| Formula | Symmetry | System | Method | Remark | Result |
|---|---|---|---|---|---|
| Ge3Si | P3m1 | indium substituting for germanium (In_{Ge}) (site 5 of 6), 1-in-24 replacement | rev-vdW-DF2 | doubtful: it includes the strain energy of another functional's geometry | energy of substitution 0.8 eV |
| ScAlN2 | P4/mmm | neutral aluminum vacancy (V_{Al}), 32-atom cell, μi = μi(pure element) | PET-OMat-S (machine-learned potential) | - | formation energy 5.8 eV |
| Cd3Br4Cl2 | P-1 | - | PBEsol+D3 | - | conduction-band effective mass 0.29 m₀ |
| MoSeTe | P6_3mc | atomically thin sheet, 1-layer slab | PET-OMat-S+D3(BJ) (machine-learned potential) | - | cleavage energy Ecl 0.6 J m⁻² |